[PBEsol ΔSCF on r²SCAN+rVV10 geometries] hydroxylated monoclinic HfO2(001), with 7.6 bridging OH per nm², surface Hf atom (bonded to 6 O, and to N of the adsorbate; 1.0 Å below the adsorbate-free surface's top heavy atom; one of 2 alike) beside intact adsorbed Hf(NMe2)4, coverage 0.95 per nm² (remark: its lab check passed, but had no case like this; its calibration, in a metal, may not carry over; at best metastable, as a reacted form is lower; less sure for a transition metal in a compound): EB(Hf 4f7/2) (adsorbate-free surface E_vac = 0, calibrated to one experimental line) = 20.85 eV